Computed values

Compound; Symmetry; Functional; Optical permittivity ε_opt; ε_ion; Refr. index; Δn; sub-gap reflectivity R; Electronic polarizability [Å³ per formula unit]
LaGeS3; P21/c; r²SCAN; 6.34; 9.04; 2.52; 0.051; 0.186; 18.4